Simulation summary

With r²SCAN+rVV10, we obtain for an YB₁₂(331) slab in Fm3̄m, #225 a work function of 3.96 eV. In experiments on YB12 (Fm-3m), the work function is 4.59 eV (298 K).
Calculations on Zr27VTe26 in P-6m2 with DFT-r2SCAN yield a formation energy of -0.94 eV per atom.